DFT results

DFT (PBEsol) gives the Pb_Al defect (3-fold site) in rhombohedral Hf₂Al₂Si₂C₅ (space group R3m) (1 in 8) a substitutional energy of 6.0 eV.

DFT (PBEsol) gives a (100) film of MgY₂S₃ (about 8 Å thick ({110} on the underlying cubic axes)) a density of states N(E) averaged over approximately EF ± 0.2 eV of 0.401 states/eV per atom.

SCAN predicts that the Vac_Al⁰ defect (site 2 of 6) in monoclinic YInAl₆N₈ (space group Pm) (32-atom cell) has a theoretical largest energy gap near the Fermi level of 0.558 eV and a theoretical gap between the highest occupied and lowest unoccupied levels of 0.483 eV.

DFT (PBEsol) predicts that a (112̄0) slab of rhombohedral Ti₃WRu₄ (space group R3̄m) (4.3 Å film) has a density of states N(E) averaged over approximately EF ± 0.2 eV of 0.835 states/eV per atom.

DFT (PBEsol) gives the Au_Fe defect in CsCl-type FeAl (1 in 16) a substitutional energy of -0.1 eV.

HISS+SOC predicts that a (101) slab of tetragonal Sc₂As (space group P4/nmm) (13.9 Å film) has a work function of 3.1 eV.

hybrid DFT (HSE06) predicts that the (100) surface of MgZn4Se5 (space group I-4) (4.5 Å film) has a surface energy γ of 0.6 J m-2.

hybrid DFT (HSE06) gives orthorhombic RuCoNiCu₂Al₅ (space group Amm2) a theoretical bandgap energy of 0.0 eV.